(100)-oriented cubic Sr7Na surface [Fm-3m] by DFT (r2SCAN) => surface energy 0.35 J/m2
orthorhombic ScGe2 (scandium digermanide) [Cmcm], (151) slab by DFT-LDA => surface energy 1.37 J/m2
(113)-oriented tetragonal W7Zr surface [P4/mmm] by r²SCAN+rVV10 => surface energy 3.74 J/m2
trigonal K2TeO3 (potassium tellurate(IV)) [P-3], (0001) slab by DFT (r2SCAN) => surface energy 0.24 J/m2
Ti2Ge3 [Cmce], (150) surface by DFT (r2SCAN) => surface energy 1.35 J/m2
(114)-oriented tetragonal CdCuCsS2 surface [I-4m2] by DFT (r2SCAN) (remark: perhaps lowered by a distortion) => surface energy 0.25 J/m2
(111)-oriented triclinic Zr3Y4O12 surface [P-1] by DFT (r2SCAN) => surface energy 0.99 J/m2
La4ThBi5 [I4/m], (100) surface by r²SCAN+rVV10 => surface energy 0.87 J/m2
Zr2Ni6Cu [C2/m], (11-1) surface, no spin by DFT (r2SCAN) => surface energy 2.29 J/m2
CaFe4Al8 [I4/mmm], (111) surface by DFT (r2SCAN) => surface energy 1.65 J/m2
(100)-oriented sulvanite VCu3S4 surface [P-43m] by DFT (r2SCAN) => surface energy 0.57 J/m2
(010)-oriented orthorhombic CuHf2Ge4 surface [Cmcm] by r²SCAN+rVV10 => surface energy 1.56 J/m2